First-principles data

PET-OMat-S (machine-learned potential) predicts that Al2O3 (Pna21) (+2.4% biaxial strain in the (010) plane) has an energy relative to the unstrained cell of 11.62 meV/atom and a mean in-plane stress, positive in tension of 7.965 GPa.
DFT-PBE predicts that FeMnSr2O6 (Fm-3m) has a volume of 11.5 Å³ per atom.
PBE+D2 gives 2H-SiC (wurtzite starting geometry) (remark: doubtful: it includes the strain energy of another functional's geometry) a formation energy of -0.29 eV per atom. In the lab, SiC (β, cubic, F-43m) shows a formation enthalpy of -65.3 kJ/mol (298 K).
DFT-PBEsol gives TiMoN2 (Pmm2) (+1% biaxial strain in the (100) plane) a volume of 9.8 Å³ per atom.
DFT (r2SCAN) predicts that AlGaP2 (P-4m2) has a bulk modulus of 89 GPa.
GFN1-xTB (tight binding) gives Ga2InP3 (I-4m2) a volume of 23.4 Å³ per atom.
DFT (LDA) gives VGaS4 (Cmmm) (at p = 10 GPa) a calculated band gap of 0.00 eV.
RPBE predicts that cubic AlN (F-43m) (uniaxial strain ∥ [001]: +1%) has a calculated band gap of 3.31 eV. When unstrained AlN (zincblende, F-43m) is measured, the band gap is 5.4 eV (indirect).
DFT-PBE predicts that Pb2SbBr (P3m1) (fixed Pb2SbI cell) has a lowest optical phonon at the zone centre (negative if imaginary) of 29.49 cm⁻¹.
DFT-PBEsol gives Pd2LaGe2 (I4/mmm) (uniaxial strain ∥ [001]: -3%) a density of states within about 0.2 eV of the Fermi level of 0.508 states/eV per atom, an energy relative to the unstrained cell of 5.486 meV/atom and a uniaxial stress, positive in tension of -2.918 GPa.
DFT-PBEsol gives PtCoFe (C2/m) (under biaxial strain of +3% in the (100) plane) a lattice constant a of 8.496 Å, a lattice constant b of 2.721 Å, a lattice constant c of 7.534 Å, a density of 13.14 g/cm³, a mean distance to the nearest neighbour of 2.533 Å and a shortest distance from Fe to its first shell of neighbours of 2.511 Å.
PET-MAD-S 1.6 (machine-learned potential) gives Al2ScLaO6 (P4/mmm) (at p = 20 GPa) a volume of 9.3 Å³ per atom.
GW (G0W0 from PBE) predicts that Ga2SeS (P-6m2) has a calculated smallest direct gap of 2.050 eV.
GFN1-xTB (tight binding) predicts that SnSi7C8 (R3m) (uniaxial strain ∥ [11-20]: +2%) has an electron effective mass of 0.68 electron masses.
PET-MAD-S 1.6+D3(BJ) (machine-learned potential) predicts that Zn2CdO3 (I-4m2) ((001) biaxial strain, ε∥ = +1.5%, ε⊥ = 0) has an energy relative to the unstrained cell of 4.890 meV/atom and a mean in-plane stress, positive in tension of 3.893 GPa.
DFT-PBEsol gives WMoB8 (C2/m) (uniaxial strain ∥ [001]: -1.2%) a longest distance from B to its first shell of neighbours of 1.939 Å and a mean transverse strain of 0.234 %.